Simulation summary

A Sn_{Ta} center in B-Ta2O5 [C2/c, #15] (with the pure elements as reservoirs) was studied in rev-vdW-DF2 with HSE06 band edges (remark: not checked against measurements), where its formation energy ΔE_f with the Fermi level at the center of the bandgap equals 5.25 eV and its defect charge state q (E_F at midgap) equals -1 e.
A N_{O} center in HfZrO4 [P2_1, #4] (an ordered alloy, on the 2a site with 2 Zr + 1 Hf + 1 O neighbours at a mean 2.21 Å, with the pure elements as reservoirs) was studied in rev-vdW-DF2 with HSE06 band edges (remark: not checked against measurements), where its formation energy ΔE_f with the Fermi level at the center of the bandgap equals 4.52 eV and its defect charge state q (E_F at midgap) equals -1 e.
Within rev-vdW-DF2 with HSE06 band edges, a Na_{Ti} center in cubic SrTiO3 (with the pure elements as reservoirs) (remark: not checked against measurements) is found to have a formation energy ΔE_f with the Fermi level at the center of the bandgap of 7.77 eV and a defect charge state q (E_F at midgap) of -3 e.
N on O's site in ZnInGaO4 [R3m] (on the 3a site with 3 Ga neighbours at a mean 1.91 Å, with the pure elements as reservoirs) was studied in rev-vdW-DF2 with HSE06 band edges (remark: not checked against measurements), where its formation energy ΔE_f with the Fermi level at the center of the bandgap equals 4.25 eV and its defect charge state q (E_F at midgap) equals 0.00 e.
A Sn_{Hf} center in HfO2 [Pca2_1, #29] (with the pure elements as reservoirs) was studied in HSE06 hybrid DFT (remark: a hybrid suits this metal reservoir poorly; not checked against measurements), where its formation energy ΔE_f with the Fermi level at the center of the bandgap equals 6.34 eV, its defect charge state q (E_F at midgap) equals 0.00 e, its formation energy (charge 0, Fermi level at VBM) equals 6.34 eV and its formation energy (charge -2, Fermi level at VBM) equals 15.41 eV.
Y on Si's site in 4H-SiC [P63mc] (on the 2a site with 4 C neighbours at a mean 1.88 Å, with the pure elements as reservoirs) was studied in HSE06 hybrid DFT (remark: a hybrid suits this metal reservoir poorly; not checked against measurements), where its formation energy ΔE_f with the Fermi level at the center of the bandgap equals 3.49 eV, its defect charge state q (E_F at midgap) equals -1 e, its formation energy (charge +1, Fermi level at VBM) equals 4.09 eV, its formation energy (charge 0, Fermi level at VBM) equals 4.27 eV and its formation energy (charge -1, Fermi level at VBM) equals 5.06 eV.
A Ca_{Si} center in Si2ON2 [Cmc2_1, #36] (with the pure elements as reservoirs) was studied in r²SCAN with HSE06 band edges (remark: not converged with the cell's size; not checked against measurements), where its formation energy ΔE_f with the Fermi level at the center of the bandgap equals 3.67 eV and its defect charge state q (E_F at midgap) equals -2 e.
Ir on Zr's site in monoclinic ZrO2 [P21/c] (with the pure elements as reservoirs) was studied in rev-vdW-DF2 with HSE06 band edges (remark: not checked against measurements), where its formation energy ΔE_f with the Fermi level at the center of the bandgap equals 9.96 eV and its defect charge state q (E_F at midgap) equals -1 e.
Si on F's site in CaF2 [Fm-3m] (with the pure elements as reservoirs) was studied in rev-vdW-DF2 with HSE06 band edges (remark: an unsure finite-size correction; not checked against measurements), where its formation energy ΔE_f with the Fermi level at the center of the bandgap equals 8.61 eV and its defect charge state q (E_F at midgap) equals 3 e.
Within HSE06 hybrid DFT, Zr on Ge's site in zinc-blende GeSi [F-43m] (with the pure elements as reservoirs) (remark: a hybrid suits this metal reservoir poorly; not checked against measurements) is found to have a formation energy ΔE_f with the Fermi level at the center of the bandgap of 2.29 eV, a defect charge state q (E_F at midgap) of 0.00 e and a formation energy (charge 0, Fermi level at VBM) of 2.29 eV.
Within r²SCAN+rVV10 with HSE06 band edges, an Al_{i} center in wurtzite CdS (with the pure elements as reservoirs) (remark: a lower state may be missing; the guest may have taken a host atom's site; an unsure finite-size correction; not checked against measurements) is found to have a formation energy ΔE_f with the Fermi level at the center of the bandgap of 0.07 eV and a defect charge state q (E_F at midgap) of 3 e.
A Ti_{i} center in B-Nb2O5 (with the pure elements as reservoirs) was studied in r²SCAN with HSE06 band edges (remark: a lower state may be missing; not checked against measurements), where its formation energy ΔE_f with the Fermi level at the center of the bandgap equals -8.02 eV and its defect charge state q (E_F at midgap) equals 4 e.
Within r²SCAN with HSE06 band edges, a Ti_{i} center in GaAs (with the pure elements as reservoirs) (remark: a lower state may be missing; not checked against measurements) is found to have a formation energy ΔE_f with the Fermi level at the center of the bandgap of 1.46 eV and a defect charge state q (E_F at midgap) of 1 e.
Within HSE06 hybrid DFT, a Ni_{Ge} center in GeSi3 [P-4m2, #115] (an ordered alloy, with the pure elements as reservoirs) (remark: a hybrid suits this metal reservoir poorly; not checked against measurements) is found to have a formation energy ΔE_f with the Fermi level at the center of the bandgap of 1.76 eV, a defect charge state q (E_F at midgap) of 0.00 e, a formation energy (charge 0, Fermi level at VBM) of 1.76 eV and a formation energy (charge -1, Fermi level at VBM) of 2.38 eV.
Within HSE06 hybrid DFT, interstitial Na in wurtzite BeO [P63mc] (with the pure elements as reservoirs) (remark: a lower state may be missing; not checked against measurements) is found to have a formation energy ΔE_f with the Fermi level at the center of the bandgap of 6.23 eV, a defect charge state q (E_F at midgap) of 1 e and a formation energy (charge +1, Fermi level at VBM) of 1.45 eV.
A Fe_{Ga} center in GaN (with the pure elements as reservoirs) was studied in r²SCAN with HSE06 band edges (remark: not checked against measurements), where its formation energy ΔE_f with the Fermi level at the center of the bandgap equals 1.60 eV and its defect charge state q (E_F at midgap) equals 0.00 e.
A Mo_{Ti} center in rutile TiO2 (with the pure elements as reservoirs) was studied in rev-vdW-DF2 with HSE06 band edges (remark: not checked against measurements), where its formation energy ΔE_f with the Fermi level at the center of the bandgap equals 2.54 eV and its defect charge state q (E_F at midgap) equals 2 e.
Within rev-vdW-DF2 with HSE06 band edges, a Sr_{Zn} center in ZnO (with the pure elements as reservoirs) (remark: not converged with the cell's size; not checked against measurements) is found to have a formation energy ΔE_f with the Fermi level at the center of the bandgap of -1.71 eV and a defect charge state q (E_F at midgap) of 0.00 e.
Within r²SCAN with HSE06 band edges, a Si_{Y} center in YAl3N4 [Cm, #8] (an ordered alloy, with the pure elements as reservoirs) (remark: not checked against measurements) is found to have a formation energy ΔE_f with the Fermi level at the center of the bandgap of -1.55 eV and a defect charge state q (E_F at midgap) of 1 e.
A Fe_{i} center in zinc-blende BAs (with the pure elements as reservoirs) was studied in HSE06 hybrid DFT (remark: a lower state may be missing; a hybrid suits this metal reservoir poorly; not checked against measurements), where its formation energy ΔE_f with the Fermi level at the center of the bandgap equals 3.22 eV, its defect charge state q (E_F at midgap) equals 0.00 e, its formation energy (charge +1, Fermi level at VBM) equals 2.56 eV and its formation energy (charge 0, Fermi level at VBM) equals 3.22 eV.
Within rev-vdW-DF2 with HSE06 band edges, a W_{i} center in cubic BN (with the pure elements as reservoirs) (remark: a lower state may be missing; not converged with the cell's size; not checked against measurements) is found to have a formation energy ΔE_f with the Fermi level at the center of the bandgap of 19.24 eV and a defect charge state q (E_F at midgap) of 0.00 e.
Within r²SCAN+rVV10 with HSE06 band edges, an As_{i} center in InSb (with the pure elements as reservoirs) (remark: an unsure finite-size correction; a lower state may be missing; not checked against measurements) is found to have a formation energy ΔE_f with the Fermi level at the center of the bandgap of 1.95 eV and a defect charge state q (E_F at midgap) of 1 e.
A Zn_{i} center in AlN (with the pure elements as reservoirs) was studied in rev-vdW-DF2 with HSE06 band edges (remark: a lower state may be missing; not checked against measurements), where its formation energy ΔE_f with the Fermi level at the center of the bandgap equals 6.36 eV and its defect charge state q (E_F at midgap) equals 2 e.
A H_{O} center in Pb2ZrTiO6 [R3m, #160] (on the 9b site with 1 Ti + 1 Zr neighbours at a mean 2.05 Å, with the pure elements as reservoirs) was studied in rev-vdW-DF2 with HSE06 band edges (remark: not checked against measurements), where its formation energy ΔE_f with the Fermi level at the center of the bandgap equals 3.55 eV and its defect charge state q (E_F at midgap) equals 1 e.
Within r²SCAN+rVV10 with HSE06 band edges, a Pb_{W} center in 2H-WSe2 (with the pure elements as reservoirs) (remark: not checked against measurements) is found to have a formation energy ΔE_f with the Fermi level at the center of the bandgap of 5.08 eV and a defect charge state q (E_F at midgap) of -1 e.
A Na_{i} center in GaP (with the pure elements as reservoirs) was studied in rev-vdW-DF2 with HSE06 band edges (remark: a lower state may be missing; not checked against measurements), where its formation energy ΔE_f with the Fermi level at the center of the bandgap equals 1.45 eV and its defect charge state q (E_F at midgap) equals 1 e.
Vanadium (V, which isn't a vacancy) on Si's site in α-Si3N4 [P31c] (on the 6c site with 4 N neighbours at a mean 1.74 Å, with the pure elements as reservoirs) was studied in r²SCAN with HSE06 band edges (remark: not checked against measurements), where its formation energy ΔE_f with the Fermi level at the center of the bandgap equals 1.56 eV and its defect charge state q (E_F at midgap) equals 0.00 e.
A Co_{Al} center in CuAu-ordered GaAlAs2 (an ordered alloy, with the pure elements as reservoirs) was studied in r²SCAN with HSE06 band edges (remark: not checked against measurements), where its formation energy ΔE_f with the Fermi level at the center of the bandgap equals 1.72 eV and its defect charge state q (E_F at midgap) equals -1 e.
A C_{Cd} center in cadmoselite (CdSe) (with the pure elements as reservoirs) was studied in rev-vdW-DF2 with HSE06 band edges (remark: not checked against measurements), where its formation energy ΔE_f with the Fermi level at the center of the bandgap equals 5.37 eV and its defect charge state q (E_F at midgap) equals 2 e.
Within rev-vdW-DF2 with HSE06 band edges, a C_{i} center in trigonal YOF (with the pure elements as reservoirs) (remark: a lower state may be missing; not checked against measurements) is found to have a formation energy ΔE_f with the Fermi level at the center of the bandgap of 5.71 eV and a defect charge state q (E_F at midgap) of 1 e.
A Na_{i} center in In3AlAs4 [P-43m, #215] (an ordered alloy, with the pure elements as reservoirs) was studied in rev-vdW-DF2 with HSE06 band edges (remark: a lower state may be missing; not checked against measurements), where its formation energy ΔE_f with the Fermi level at the center of the bandgap equals -0.12 eV and its defect charge state q (E_F at midgap) equals 1 e.
Within rev-vdW-DF2 with HSE06 band edges, a Na_{i} center in InN (with the pure elements as reservoirs) (remark: an unsure finite-size correction; a lower state may be missing; not checked against measurements) is found to have a formation energy ΔE_f with the Fermi level at the center of the bandgap of 0.28 eV and a defect charge state q (E_F at midgap) of 1 e.